Simulation summary

| Compound | Space group | Method | V/N [Å³ per atom] |
|---|---|---|---|
| Pt$_{3}$Pb$_{2}$Se$_{2}$ | Cmcm, No. 63 | r2SCAN+rVV10 | 22.5 |